Mn2FeCoNi8 (space group Fmmm) was studied in PBEsol (remark: not the ground state), where its density of states N(E) averaged over approximately EF ± 0.4 eV equals 1.314 states/eV per atom, its spin polarization around the Fermi energy equals 2.26 %, its G_VRH equals 103.3 GPa, its Young's modulus (Voigt–Reuss–Hill average) equals 262.4 GPa, its maximum zone-centre vibrational frequency of the computational cell equals 304.6 1/cm and its largest single-site spin moment (m_max) equals 2.712 μB.
Within LDA, PtMg2 (space group Fm-3m, cubic) (remark: doubtful) is found to have a density of states N(E) averaged over approximately EF ± 0.4 eV of 0.312 states/eV per atom.
Within LDA, Ga3Al3N2Sb4 (space group P3m1, trigonal) is found to have a density of states N(E) averaged over approximately EF ± 0.4 eV of 0.250 states/eV per atom.
Within r²SCAN, MgZn2Be3As3H3 (space group R3, rhombohedral) is found to have a density of states N(E) averaged over approximately EF ± 0.4 eV of 0.097 states/eV per atom and a maximum zone-centre vibrational frequency of the computational cell of 1531 1/cm.
Mg2InBi (space group P4/mmm, tetragonal) was studied in HSE12s, where its density of states N(E) averaged over approximately EF ± 0.4 eV equals 0.322 states/eV per atom.
Hf3Nb5Ru4 (space group I4/mmm) (+1% uniaxial strain along [001]) was studied in v2-sregTM, where its density of states N(E) averaged over approximately EF ± 0.4 eV equals 0.763 states/eV per atom.
Mn6Mo2W (space group Fmmm) was studied in LDA (remark: doubtful), where its density of states N(E) averaged over approximately EF ± 0.4 eV equals 1.572 states/eV per atom, its spin polarization around the Fermi energy equals 28.45 % and its largest single-site spin moment (m_max) equals 1.844 μB.
Within HSE06, Ti4C (space group Pm-3m) is found to have a density of states N(E) averaged over approximately EF ± 0.4 eV of 1.076 states/eV per atom and a maximum zone-centre vibrational frequency of the computational cell of 617.3 1/cm.
Within PBEsol, Sc4Ag4AlIn3 (space group Imm2) (remark: doubtful: it relaxed to a cell whose proportions differ from the given one's by over 8%) is found to have a density of states N(E) averaged over approximately EF ± 0.4 eV of 0.691 states/eV per atom, a G_VRH of 43.56 GPa, a Young's modulus (Voigt–Reuss–Hill average) of 111.9 GPa, a maximum zone-centre vibrational frequency of the computational cell of 282.2 1/cm, an E_mix (ref. ScAgIn and ScAgAl, both P-6m2) of 2.392 meV atom⁻¹ and a Poisson's ratio from the Hill-averaged bulk and shear moduli of 0.284.
Within r²SCAN+SOC, YLu3Zr2P6 (space group Amm2) (+0.75% biaxial strain in the (010) plane) is found to have a density of states N(E) averaged over approximately EF ± 0.4 eV of 0.258 states/eV per atom.
In2AlN2P (space group P3m1) was studied in AM05, where its density of states N(E) averaged over approximately EF ± 0.4 eV equals 0.064 states/eV per atom.
Ba4Cd (space group P-1, triclinic) was studied in r²SCAN+D3(BJ), where its density of states N(E) averaged over approximately EF ± 0.4 eV equals 1.183 states/eV per atom.
Within WC, ZrSc7Sb4 (space group I-42m, tetragonal) is found to have a density of states N(E) averaged over approximately EF ± 0.4 eV of 0.875 states/eV per atom.
BaSrCuO2Se (space group I4/mmm, tetragonal) was studied in LDA+U, where its density of states N(E) averaged over approximately EF ± 0.4 eV equals 0.341 states/eV per atom.
TaMo3Au2 (space group Amm2) was studied in rSCAN, where its density of states N(E) averaged over approximately EF ± 0.4 eV equals 0.664 states/eV per atom.
Within PBEsol, TaPd3 (space group R-3m, rhombohedral) is found to have a density of states N(E) averaged over approximately EF ± 0.4 eV of 1.294 states/eV per atom and a maximum zone-centre vibrational frequency of the computational cell of 206.5 1/cm.